{"compound": "GeAt4O12", "space_group": "P-1", "system": "Ni on At's site, site 2i at 0.01 0.72 0.33, in equilibrium with the phases into which the crystal would decompose", "method": "r²SCAN with HSE06 band edges", "formation energy ΔEf with the Fermi level at the center of the bandgap [eV]": 2.72}
{"compound": "orthorhombic Cu2GeMnS2Te2", "space_group": "No. 42", "method": "r²SCAN + spin-orbit coupling", "orbital moment of Mn with magnetisation in the [0 0.18 1] direction [μB]": 0.018, "orbital moment of Mn with magnetisation in the [−0.22 1 −0.10] direction [μB]": 0.017}
{"compound": "tetragonal Ir2Sn2Sr", "space_group": "No. 139", "method": "DFT (r2SCAN)", "Ir quadrupolar coupling magnitude [MHz]": 120, "highest Ir NQR frequency [MHz]": 59.8}
{"compound": "CoRh2Pd", "space_group": "R3m", "method": "r²SCAN + spin-orbit coupling", "MAE per unit volume [MJ/m³]": 0.55, "E_MAE [meV per magnetic atom]": 0.19}
{"compound": "AuPS2", "space_group": "Cm", "system": "197Au Mössbauer spectrum", "method": "r²SCAN+rVV10", "Au quadrupole splitting [mm/s]": 3.41, "principal EFG component Vzz at the Au site [×10²¹ V/m²]": 32.0, "ηQ(Au)": 0.13}
{"compound": "trigonal CaLiPt2Si2", "space_group": "No. 164", "method": "DFT (r2SCAN)", "principal EFG component Vzz at the Pt site [×10²¹ V/m²]": 14.1}
{"compound": "tetragonal Be2STe", "space_group": "No. 122", "method": "DFT (r2SCAN)", "ordinary index of refraction no (E ⊥ c)": 2.484, "refractive index nc (E ∥ c)": 2.491}
{"compound": "orthorhombic Ir2ScSi", "space_group": "No. 63", "system": "Ir-193 Moessbauer spectrometry", "method": "DFT (r2SCAN)", "Ir quadrupole splitting [mm/s]": 2.31, "principal EFG component Vzz at the Ir site [×10²¹ V/m²]": 13.9, "ηQ(Ir)": 0.70}
{"compound": "Mo2IrB2", "space_group": "Pnnm", "system": "193Ir Mössbauer spectrum", "method": "DFT (r2SCAN)", "Ir quadrupole splitting [mm/s]": -0.64, "principal EFG component Vzz at the Ir site [×10²¹ V/m²]": -4.11, "ηQ(Ir)": 0.07}
{"compound": "tetragonal SrHfO3", "space_group": "I4/mcm", "system": "Hf on Sr's site", "method": "r²SCAN with HSE06 band edges", "remark": "The perfect crystal gains by a distortion that a defect or a carrier set off in another calculation, so it is probably unstable at 0 K, and these numbers are for the undistorted form", "(2+/+) thermodynamic transition level below the conduction band edge [eV]": 0.68}
{"compound": "Nb2Zr2O9/GaN", "method": "r²SCAN with hybrid band edges", "remark": "a learned potential made the glass; this method missed its lab check", "VBM of GaN relative to Nb2Zr2O9 [eV]": 1.087}
{"compound": "hexagonal O4PTl3", "space_group": "No. 173", "system": "at 300 kelvin", "method": "DFT (r2SCAN)", "median speed of heat-carrying phonons along the highest-κ direction [km s⁻¹]": 1.0}
{"compound": "orthorhombic AsCuNa2", "space_group": "No. 63", "method": "r²SCAN shifted to the HSE06 gap", "n at 589 nm": 2.97}
{"compound": "monoclinic CLa6P2", "space_group": "No. 14", "method": "r²SCAN+rVV10", "E_form [eV/atom]": -0.85}
{"compound": "corundum-type In2O3", "space_group": "R-3c", "system": "interstitial In, in the growth that favours it most", "method": "r²SCAN with HSE06 band edges", "remark": "further charges may be stable", "formation energy at the VBM for charge state +1 [eV]": -0.09}
{"compound": "cubic BAs (100) with a tetragonal MoSi2 (001) overlayer", "method": "r²SCAN+rVV10", "shortest nearest-neighbor distance across the interface [Å]": 2.02, "interfacial dipole shift [eV]": -0.11}